Calculated properties

[PBE] CuPt-ordered GaAlAs2 [R3m] (remark: doubtful: it includes the strain energy of another functional's geometry): E_form = -0.4 eV per atom
[PBEsol] B2NSb [P3m1] (remark: doubtful: it includes the strain energy of another functional's geometry): E_form = 0.7 eV per atom
[PBEsol] cubic LiCuZr4S8 [#216]: E_form = -1.5 eV per atom
[LDA] rhombohedral Sc2GaAl2N5 [#166]: E_form = -1.6 eV per atom
[optB86b-vdW] tetragonal tantalum trialuminide [#139]: E_form = -0.2 eV per atom
[PET-OMAD-S (machine-learned potential)] K5Cl3Br2 [R-3m]: E_form = -1.9 eV per atom
[r²SCAN+rVV10] orthorhombic SnGeSSe [#26]: E_form = -0.4 eV per atom
[PBE] orthorhombic WPbSi2O8 [#47]: E_form = -1.6 eV per atom